According to r2SCAN, an O atom (bonded to 2 In and 2 Zn; to 1 In and 2 Zn without the defect; 3.45 Å from the defect) at an O vacancy (charge +2; the missing O was bonded to 1 Ga and 2 Zn; nearest metals Zn at 2.4 Å, Ga at 2.5 Å, Zn at 2.7 Å, Zn at 3.0 Å and Zn at 3.4 Å) in amorphous indium gallium zinc oxide with an atomic ratio of In:Ga:Zn = 5:1:3 (remark: such values missed their lab check; a learned potential made the glass; includes a lasting rearrangement of the glass) has a ¹⁷O quadrupolar coupling constant C_Q of -2.50 MHz and a quadrupole asymmetry parameter η of 0.36.